When NbPd6Cu (space group #38) (+2% isotropic strain within the (010) plane) is calculated with HSE06 hybrid DFT, the volume per atom is 15.2 A^3/atom.

When WFe2Ni (space group #123) (+1.6% isotropic strain within the (001) plane) is calculated with r2SCAN meta-GGA, the volume per atom is 12.0 A^3/atom.